DFT results

Calculations on PbSc2NpO8 (space group Cmmm) with r2SCAN yield a zz component of the Pb electric-field-gradient tensor in its principal axis system of -32.3 ×10²¹ V/m², an asymmetry parameter of the electric field gradient at Pb of 0.55, a zz component of the Sc electric-field-gradient tensor in its principal axis system of 2.69 ×10²¹ V/m², an asymmetry parameter of the electric field gradient at Sc of 0.44, a magnitude of the Sc quadrupole coupling constant of 14.3 MHz and a highest-frequency Sc NQR line of 3.01 MHz.

Calculations on Ho3InN (space group Pm-3m) with r2SCAN yield a zz component of the In electric-field-gradient tensor in its principal axis system of 0.00 ×10²¹ V/m² and a zz component of the N electric-field-gradient tensor in its principal axis system of 0.00 ×10²¹ V/m².

Calculations on CaAg6Sn2 (space group P4/mmm) with r2SCAN yield a zz component of the Ca electric-field-gradient tensor in its principal axis system of 0.59 ×10²¹ V/m², an asymmetry parameter of the electric field gradient at Ca of 0.00, a magnitude of the Ca quadrupole coupling constant of 0.583 MHz, a highest-frequency Ca NQR line of 0.125 MHz, a zz component of the Sn electric-field-gradient tensor in its principal axis system of 9.82 ×10²¹ V/m² and an asymmetry parameter of the electric field gradient at Sn of 0.00.

With r2SCAN, we obtain for FePd6Bi (space group Fm-3m) a zz component of the Fe electric-field-gradient tensor in its principal axis system of -3.44 ×10²¹ V/m², an asymmetry parameter of the electric field gradient at Fe of 0.00, a zz component of the Pd electric-field-gradient tensor in its principal axis system of 8.09 ×10²¹ V/m², an asymmetry parameter of the electric field gradient at Pd of 0.81, a magnitude of the Pd quadrupole coupling constant of 129 MHz and a highest-frequency Pd NQR line of 35.2 MHz.

With r2SCAN, we obtain for Ti4Ga2CN (space group P-3m1) a zz component of the N electric-field-gradient tensor in its principal axis system of -0.09 ×10²¹ V/m², an asymmetry parameter of the electric field gradient at N of 0.00, a magnitude of the N quadrupole coupling constant of 0.046 MHz and a highest-frequency N NQR line of 0.035 MHz.

Calculations on Pd5TlSb (space group P4/mmm) with r2SCAN yield a zz component of the Tl electric-field-gradient tensor in its principal axis system of -1.46 ×10²¹ V/m², an asymmetry parameter of the electric field gradient at Tl of 0.00, a zz component of the Sb electric-field-gradient tensor in its principal axis system of -3.85 ×10²¹ V/m², an asymmetry parameter of the electric field gradient at Sb of 0.00, a magnitude of the Sb quadrupole coupling constant of 50.6 MHz and a highest-frequency Sb NQR line of 15.2 MHz.

Calculations on Ba2Zn4Ga3Al (space group P-4m2) with r2SCAN yield a zz component of the Ba electric-field-gradient tensor in its principal axis system of 3.58 ×10²¹ V/m², an asymmetry parameter of the electric field gradient at Ba of 0.30, a magnitude of the Ba quadrupole coupling constant of 20.4 MHz, a highest-frequency Ba NQR line of 10.4 MHz, a zz component of the Al electric-field-gradient tensor in its principal axis system of -2.09 ×10²¹ V/m² and an asymmetry parameter of the electric field gradient at Al of 0.00.

With r²SCAN+rVV10, we obtain for FrYZnTe3 (space group Cmcm) a zz component of the Fr electric-field-gradient tensor in its principal axis system of 10.8 ×10²¹ V/m², an asymmetry parameter of the electric field gradient at Fr of 0.44, a zz component of the Y electric-field-gradient tensor in its principal axis system of 2.84 ×10²¹ V/m², an asymmetry parameter of the electric field gradient at Y of 0.26, a zz component of the Zn electric-field-gradient tensor in its principal axis system of -2.70 ×10²¹ V/m² and an asymmetry parameter of the electric field gradient at Zn of 0.51.

Calculations on Sc2RuGa (space group P4/mmm) with r2SCAN yield a zz component of the Sc electric-field-gradient tensor in its principal axis system of 2.22 ×10²¹ V/m², an asymmetry parameter of the electric field gradient at Sc of 0.81, a magnitude of the Sc quadrupole coupling constant of 11.8 MHz, a highest-frequency Sc NQR line of 2.35 MHz, a zz component of the Ru electric-field-gradient tensor in its principal axis system of -3.80 ×10²¹ V/m² and an asymmetry parameter of the electric field gradient at Ru of 0.00.

Calculations on AcBr3 (space group P63/m) with r²SCAN+rVV10 yield a zz component of the Ac electric-field-gradient tensor in its principal axis system of -5.66 ×10²¹ V/m², an asymmetry parameter of the electric field gradient at Ac of 0.00, a zz component of the Br electric-field-gradient tensor in its principal axis system of -7.47 ×10²¹ V/m², an asymmetry parameter of the electric field gradient at Br of 0.51, a magnitude of the Br quadrupole coupling constant of 55.7 MHz and a highest-frequency Br NQR line of 29.1 MHz.

Calculations on pyrochlore iridate Y2Ir2O7 with r2SCAN yield a zz component of the Y electric-field-gradient tensor in its principal axis system of -11.4 ×10²¹ V/m² and an asymmetry parameter of the electric field gradient at Y of 0.00.

With r2SCAN, we obtain for La3MnAl3Sn2 (space group P-62m) a zz component of the La electric-field-gradient tensor in its principal axis system of 7.46 ×10²¹ V/m², an asymmetry parameter of the electric field gradient at La of 0.71, a magnitude of the La quadrupole coupling constant of 37.1 MHz, a highest-frequency La NQR line of 7.53 MHz, a zz component of the Mn electric-field-gradient tensor in its principal axis system of -3.79 ×10²¹ V/m² and an asymmetry parameter of the electric field gradient at Mn of 0.00.

With r2SCAN, we obtain for CaMnCuAs2 (space group I-4m2) a zz component of the As electric-field-gradient tensor in its principal axis system of -6.19 ×10²¹ V/m², an asymmetry parameter of the electric field gradient at As of 0.64, a magnitude of the As quadrupole coupling constant of 46.5 MHz and a highest-frequency As NQR line of 24.8 MHz.

Calculations on TaCo4B2 (space group Cmmm) with r2SCAN yield a zz component of the Ta electric-field-gradient tensor in its principal axis system of -14.7 ×10²¹ V/m², an asymmetry parameter of the electric field gradient at Ta of 0.04, a magnitude of the Ta quadrupole coupling constant of 1127 MHz, a highest-frequency Ta NQR line of 241 MHz, a zz component of the B electric-field-gradient tensor in its principal axis system of -0.33 ×10²¹ V/m² and an asymmetry parameter of the electric field gradient at B of 0.26.

With r2SCAN, we obtain for TiPtZn (space group Cmcm) a zz component of the Ti electric-field-gradient tensor in its principal axis system of -1.50 ×10²¹ V/m², an asymmetry parameter of the electric field gradient at Ti of 0.41, a magnitude of the Ti quadrupole coupling constant of 8.98 MHz, a highest-frequency Ti NQR line of 1.89 MHz, a zz component of the Zn electric-field-gradient tensor in its principal axis system of 7.75 ×10²¹ V/m² and an asymmetry parameter of the electric field gradient at Zn of 0.07.

Calculations on LaCuGe (space group P-6m2) with r2SCAN yield a zz component of the La electric-field-gradient tensor in its principal axis system of -7.60 ×10²¹ V/m², an asymmetry parameter of the electric field gradient at La of 0.00, a magnitude of the La quadrupole coupling constant of 37.9 MHz, a highest-frequency La NQR line of 8.11 MHz, a zz component of the Cu electric-field-gradient tensor in its principal axis system of 9.39 ×10²¹ V/m² and an asymmetry parameter of the electric field gradient at Cu of 0.00.